An O atom (neighbours In at 2.05 Å (which has 5 O), In at 2.25 Å (5 O), In at 2.27 Å (5 O), In at 2.32 Å (6 O)) in amorphous phase of In-Ga-Zn-O with 3:1:1 cation stoichiometry (melt-quench model no. 1, without defects, 1 eV smearing, energy calibration from the experimental ZnO peak position) was studied in LAK with a full core hole on r2SCAN geometries (remark: such values missed their lab check; a learned potential made the glass), where its oxygen K-edge photoabsorption onset (defined by σ reaching 0.25 Mb) equals 531.48 eV, its normalized first moment of the O K-edge XAS spectrum over 528–548 eV equals 538.15 eV, its E_peak (O K-edge XAS, peak 1 of 3) equals 533.2 eV, its absorption peak position E_peak at the O K edge (peak 2 of 3) equals 537.9 eV and its O K-edge XANES peak position (peak 3 of 3) equals 546.0 eV.
3C-SiC (F-43m) with Sb on 0.926% of the Si sites (4.5×10²⁰ cm⁻³) (periodic array of neutral dopants, at the undoped r2SCAN lattice, no spin-orbit coupling) was studied in LAK on r2SCAN geometries (remark: the same calculation in HSE06 missed its lab check), where its electron effective mass from the plasma frequency (undoped host, rigid bands, same n) equals 0.337 m₀ and its bare plasma frequency ωp of the pristine host under rigid-band n-type doping to the same carrier density equals 1.35 eV.
An ordered alloy with cadmium at a site fraction x = 1/8 on the aluminum sublattice of aluminum nitride (P6₃mc) (wurtzite, charge-neutral Al₇CdN₈ supercell, space group P3m1, uniaxial tension along [0001], other stress components relaxed) was studied in r2SCAN meta-GGA, where its relative change in volume ΔV/V0 under 1% tensile strain equals 0.5 %, its relative change in volume ΔV/V0 under 2.5% tensile strain equals 1.2 %, its relative change in volume ΔV/V0 under 5% tensile strain equals 2.7 %, its relative change in volume ΔV/V0 under 7.5% tensile strain equals 4.4 %, its relative change in volume ΔV/V0 under 10% tensile strain equals 6.3 % and its relative change in volume ΔV/V0 under 12.5% tensile strain equals 8.3 %.
Within r2SCAN+rVV10, Br-adsorbed Ru(0001) (θ = 1.3 Br/nm², initially adsorbate-free surface) (surface unit cell of 0.76 nm²) is found to have a broken back-bond count per simulation cell of 0.0.
P substituting for Co at the coincidence interface of Si-terminated CoSi2(111) with N-terminated WC-type TaN(0001) (substitution at the most open Co site, coverage one solute per 0.86 nm², 7 and 12 surface cells matched, relative rotation 10.9°, TaN strained -2.2% and -2.2%) was studied in r2SCAN meta-GGA (remark: not checked against measurements; an idealized interface, with no sites tried inside the TaN; a lower structure may exist; the clean interface may be only metastable), where its segregation energy from substitutional solution in the CoSi₂ bulk (negative when the solute is bound) equals 0.14 eV.
Within r2SCAN meta-GGA, the metal with the most spin at an O vacancy holding one H (charge 0; with one electron trapped on metals) in amorphous In-Ga-Zn oxide (In:Ga:Zn = 1:3:2) (remark: not checked against measurements; a learned potential made the glass; this method's Ga and In couplings were 30 to 70% too small in two measured radicals; the isotropic part lacks core polarization; such forms are almost never the stable ones; some sites may ionize in a larger cell) is found to have an isotropic ⁶⁹Ga hyperfine coupling (mean over 14 sites where that is Ga) of 2045 MHz, an isotropic ⁶⁹Ga hyperfine coupling (lowest of 14 sites where that is Ga) of 1061 MHz, an isotropic ⁶⁹Ga hyperfine coupling (highest of 14 sites where that is Ga) of 3599 MHz and a scatter (1σ) of the isotropic ⁶⁹Ga hyperfine coupling (over 14 sites where that is Ga) of 704 MHz.
a single HCl molecule on suspended single-layer h-BN containing a one-ring, six-atom vacancy with 6 singly H-terminated edge atoms was studied in transition-state theory on r2SCAN+rVV10 (remark: not checked against measurements; rough, by a factor of ten or more; no tunnelling), where its log10 of the number of permeation-barrier crossings per pore per second from feed gas at 1 bar and 25 °C equals -26.7, its log10 of the pre-exponential term of the membrane-crossing rate in s⁻¹ per pore, from feed gas at 1 bar and 25 °C equals 3.9, its log10 of the number of permeation-barrier crossings per pore per second from feed gas at 1 bar and 400 °C equals -9.1 and its log10 of the pre-exponential term of the membrane-crossing rate in s⁻¹ per pore, from feed gas at 1 bar and 400 °C equals 4.5.
Within HSE06 on r2SCAN+rVV10 geometries, a parallel bilayer of WS2 on MoS2 in AbA CaC stacking (sites lettered from the bottom, anions in capitals, strained to a common lattice, in an applied vertical field D/ε0, positive upward, atoms held fixed) (remark: not checked against measurements) is found to have an out-of-plane electronic polarisability per unit area over ε_0 (gradient of the potential step against field) of 10.10 Å.